First-principles data

model native oxide of W: a-WO3, 4.1 OH nm⁻², reaction Hf(NMe2)4 → HfC8H24N4(H2)* (in which the surface's O-H bond parts, with what it took from the surface in brackets; Hf(NMe2)4 = tetrakis(dimethylamido)hafnium) at a full inhibitor layer of (dimethylamino)trimethylsilane (bound by SiMe3(NMe2) + H* → SiC3H9* + C2H7N; 2.7 per nm²), 1.46 nm² periodic slab model
functional: optB88-vdW//r2SCAN+rVV10
remark: not checked against measurements; a higher saddle may lie on the way; from a constrained structure, not a true saddle; one patch of a glass that a learned potential made
transition-state energy (relative to the separated reactants): 2.10 eV
activation barrier (from the adsorbed state): 3.02 eV

a-Si3N4 with 4.3 NH2/nm² and 4.3 NH/nm², reaction [C4H7O2]* + Ru(tmm)(CO)3 → [C4H7O2]Ru(tmm)(CO)2* + CO (Ru(tmm)(CO)3 = tricarbonyl(trimethylenemethane)ruthenium) at a full inhibitor layer of butanoic acid (bound by nPrCOOH + NH2* → C4H7O2* + NH3; 4.3 per nm²), less one molecule per cell,, 1.16 nm² periodic slab model
functional: rev-vdW-DF2//r2SCAN+rVV10
remark: not checked against measurements; an unconfirmed saddle; its edge-sharing tetrahedra may be unusually reactive; one patch of a glass that a learned potential made; the slab has a lower form
transition-state energy (relative to the separated reactants): 1.67 eV
activation barrier (from the adsorbed state): 2.21 eV

a-MoO3 surface (4.1 OH nm⁻²) representing the native oxide of molybdenum, reaction O-H* + Ru(chd)(CO)3 → O-Ru(CO)3(chd·H)* (Ru(chd)(CO)3 = tricarbonyl(1,3-cyclohexadiene)ruthenium), 1.46 nm² periodic slab model
functional: HSE06-D3(BJ)//r2SCAN+rVV10
remark: r2SCAN+rVV10 missed its lab check on barriers; one patch of a glass that a learned potential made
transition-state energy (relative to the separated reactants): -0.15 eV

hydrogenated amorphous silicon carbonitride (a-SiCN:H, 39 at.% H, Si36N22C28H54 cell), reaction Si-C + H2 → Si-H + H-C of one molecule with one Si-C bond, single representative site, bond length 1.85 Å, nearest neighbors 1 H, 1 N and 2 C for the attacked Si and 1 H and 3 Si for the leaving C, whose other bonds lie at 106°, 110° and 116° to the breaking bond
functional: r2SCAN on r2SCAN+rVV10 geometries
remark: barely checked against measurements; the glass is a bond-switching model; other bonds change too; probably about 0.2 eV too low, to judge by coupled cluster on molecules
transition-state energy (relative to the free gas and the empty glass): 3.22 eV
activation barrier (from the molecule's lowest state beside the bond): 3.22 eV